Computed values

| crystal | space group | system | functional | remark | result |
|---|---|---|---|---|---|
| amorphous HfO₂ sandwiched between TiN(001) electrodes with 5.2 additional O atoms/nm² | - | Hf atom (bonded to 6 O at 1.99 to 2.24 Å and 1 Cl at 2.90 Å; bonded to the added Cl; 3.0 Å into the amorphous HfO2 from the electrode's outer plane) at Cl on N's site (in the electrode's outer plane) in a stack | LAK ΔSCF on r²SCAN geometries | atoms' shifts narrowly missed their lab check; one small model of the interface; the stack has a lower, rebuilt form; includes a wider rearrangement of the stack; atoms move off their sites; the frozen core made Hf's shifts 21% too large in test molecules | core-level Hf 4f binding-energy shift (relative to the same atom without the defect) 0.06 eV |
| hafnium orthosilicate | I4₁/amd | Hf vacancy, charge 0, atom: Hf with 7 O at 1.97 to 2.23 Å, 3.7 Å from the defect | HSE06 ΔSCF on r²SCAN geometries | such values missed their lab check, which had only other elements; the frozen core may make Hf's shifts 10 to 20% too large | core-level Hf 4f binding-energy shift (relative to the perfect crystal) -0.32 eV |